First-principles data

compound & symmetry & system & theory & remark & E$_b$(solute–vacancy), with E$_b$ > 0 for attraction [eV] \\
\hline
CW$_2$ & P$\bar{3}$1m, #162 & K diffusion via vacancies, on W's site, paired with a vacancy of W & PBEsol on r2SCAN geometries & not checked against measurements & 1.99 \\
AlSc & Pm$\bar{3}$m, #221 & La diffusion via vacancies, starting from La on Al's site and a vacancy of Al, whose lowest pair has La moved to Sc's site & RPBE on r2SCAN geometries & not checked against measurements; may not be converged with the cell's size; the host rearranges differently round the pair and the lone vacancy & 1.13 \\
IrO$_2$ & P4$_2$/mnm, #136 & Os diffusion via vacancies, on Ir's site, paired with a vacancy of Ir & RPBE on r2SCAN geometries & not checked against measurements & 0.49 \\
RhSi & Pnma, #62 & Fe diffusion via vacancies, on Rh's site, paired with a vacancy of Rh, axes b < a < c & optB86b-vdW on r2SCAN geometries & not checked against measurements & 0.09 \\
B$_2$Zr & P6/mmm, #191 & Pt diffusion via vacancies, on Zr's site, paired with a vacancy of Zr & RPBE on r2SCAN geometries & not checked against measurements; may not be converged with the cell's size & 0.47 \\
WSi2 & I4/mmm & Hf migration by the vacancy mechanism, on W's site, paired with a vacancy of W & PBEsol on r2SCAN geometries & not checked against measurements; may not be converged with the cell's size & 0.07 \\
CTa & Fm$\bar{3}$m, #225 & Fe diffusion via vacancies, on Ta's site, paired with a vacancy of Ta & PBEsol on r2SCAN geometries & not checked against measurements & -0.05 \\
Si$_3$Ti$_5$ & P6$_3$/mcm, #193 & Bi diffusion via vacancies, on Ti's site, paired with a vacancy of Ti & optB86b-vdW on r2SCAN geometries & not checked against measurements & 0.40 \\
AlIr & Pm$\bar{3}$m, #221 & Cr diffusion via vacancies, on Ir's site, paired with a vacancy of Ir & optB86b-vdW on r2SCAN geometries & not checked against measurements & -0.31 \\
AlCV$_2$ & P6$_3$/mmc, #194 & Cr diffusion via vacancies, on Al's site, paired with a vacancy of Al & RPBE on r2SCAN geometries & not checked against measurements & -0.04 \\
Al$_3$Ni$_2$ & P$\bar{3}$m1, #164 & Pd diffusion via vacancies, on Al's site, paired with a vacancy of Al & PBEsol on r2SCAN geometries & not checked against measurements; the host rearranges differently round the pair and the lone vacancy; in the lowest pair an atom of Ni has filled the Al vacancy and left its own site empty & 0.51 \\
B$_2$Hf & P6/mmm, #191 & Re diffusion via vacancies, on Hf's site, paired with a vacancy of Hf & DFT-r2SCAN & not checked against measurements; may not be converged with the cell's size & 0.79 \\